DFT results

crystal  space group  case  functional  remark  result
WSiGe  P3212  +0.75% uniaxial strain along [0001]  r2SCAN meta-GGA  without LO-TO splitting  highest phonon wavenumber at q = 0 (without LO–TO splitting) 353 cm-1
Cr2NbMoN4  P3m1  +1.5% biaxial strain in the (0001) plane  DFT (PBEsol)  -  lattice strain perpendicular to the (0001) planes -0.716 %